crystal, space group, theory, result
YNiPdSn, F-43m, r2SCAN, absorptive part of the interband relative permittivity at 3 eV 6.7; absorptive part of the interband relative permittivity at 5 eV 11
Rh2La2O7, Fd-3m, r2SCAN, absorptive part of the interband relative permittivity at 0.5 eV 18; absorptive part of the interband relative permittivity at 0.75 eV 8.3; absorptive part of the interband relative permittivity at 1 eV 2.8; absorptive part of the interband relative permittivity at 1.25 eV 0.90; absorptive part of the interband relative permittivity at 1.5 eV 0.67; absorptive part of the interband relative permittivity at 2 eV 0.63
GaNi9Cr2, P4/mmm, r2SCAN, absorptive part of the interband relative permittivity at 3 eV 16; absorptive part of the interband relative permittivity at 5 eV 6.0
Pd8In2Sn, Immm, r2SCAN, absorptive part of the interband relative permittivity at 0.5 eV 41; absorptive part of the interband relative permittivity at 0.75 eV 29; absorptive part of the interband relative permittivity at 1 eV 25; absorptive part of the interband relative permittivity at 1.25 eV 26; absorptive part of the interband relative permittivity at 1.5 eV 23; absorptive part of the interband relative permittivity at 2 eV 18
TlLu3N, Pm-3m, r2SCAN, absorptive part of the interband relative permittivity at 3 eV 16; absorptive part of the interband relative permittivity at 5 eV 7.5
ordered Hf0.5Zr1.5Ge, Fmm2, r2SCAN, absorptive part of the interband relative permittivity at 0.5 eV 35; absorptive part of the interband relative permittivity at 0.75 eV 31; absorptive part of the interband relative permittivity at 1 eV 27; absorptive part of the interband relative permittivity at 1.25 eV 24; absorptive part of the interband relative permittivity at 1.5 eV 21; absorptive part of the interband relative permittivity at 2 eV 17
Au5Cu5Pd2, C2/m, r2SCAN, absorptive part of the interband relative permittivity at 0.5 eV 81; absorptive part of the interband relative permittivity at 0.75 eV 41; absorptive part of the interband relative permittivity at 1 eV 19; absorptive part of the interband relative permittivity at 1.25 eV 15; absorptive part of the interband relative permittivity at 1.5 eV 14; absorptive part of the interband relative permittivity at 2 eV 12
In3Au4Ag4, Immm, r2SCAN, absorptive part of the interband relative permittivity at 3 eV 6.2; absorptive part of the interband relative permittivity at 5 eV 3.8
Th6Si2PTe3, C2/m, r2SCAN+rVV10, absorptive part of the interband relative permittivity at 3 eV 9.5; absorptive part of the interband relative permittivity at 5 eV 12
NbCrPt2, P4/mmm, r2SCAN, absorptive part of the interband relative permittivity at 0.5 eV 32; absorptive part of the interband relative permittivity at 0.75 eV 31; absorptive part of the interband relative permittivity at 1 eV 34; absorptive part of the interband relative permittivity at 1.25 eV 37; absorptive part of the interband relative permittivity at 1.5 eV 28; absorptive part of the interband relative permittivity at 2 eV 31
MgXe2, P4/nmm, r2SCAN+rVV10, absorptive part of the interband relative permittivity at 0.5 eV 16; absorptive part of the interband relative permittivity at 0.75 eV 25; absorptive part of the interband relative permittivity at 1 eV 5.1; absorptive part of the interband relative permittivity at 1.25 eV 2.2; absorptive part of the interband relative permittivity at 1.5 eV 1.1; absorptive part of the interband relative permittivity at 2 eV 0.39
Al3Ir2NiHf2Sc, Amm2, r2SCAN, absorptive part of the interband relative permittivity at 0.5 eV 71; absorptive part of the interband relative permittivity at 0.75 eV 36; absorptive part of the interband relative permittivity at 1 eV 18; absorptive part of the interband relative permittivity at 1.25 eV 24; absorptive part of the interband relative permittivity at 1.5 eV 29; absorptive part of the interband relative permittivity at 2 eV 17
V3Mo3Si2, Pmm2, r2SCAN, absorptive part of the interband relative permittivity at 0.5 eV 65; absorptive part of the interband relative permittivity at 0.75 eV 58; absorptive part of the interband relative permittivity at 1 eV 57; absorptive part of the interband relative permittivity at 1.25 eV 45; absorptive part of the interband relative permittivity at 1.5 eV 38; absorptive part of the interband relative permittivity at 2 eV 37
Y3Pt2CuIn3, P-62m, r2SCAN, absorptive part of the interband relative permittivity at 0.5 eV 19; absorptive part of the interband relative permittivity at 0.75 eV 17; absorptive part of the interband relative permittivity at 1 eV 24; absorptive part of the interband relative permittivity at 1.25 eV 37; absorptive part of the interband relative permittivity at 1.5 eV 30; absorptive part of the interband relative permittivity at 2 eV 18
PdNiY3, C2/m, r2SCAN, absorptive part of the interband relative permittivity at 3 eV 9.4; absorptive part of the interband relative permittivity at 5 eV 5.7
CoFeTa2, Amm2, r2SCAN, absorptive part of the interband relative permittivity at 3 eV 26; absorptive part of the interband relative permittivity at 5 eV 16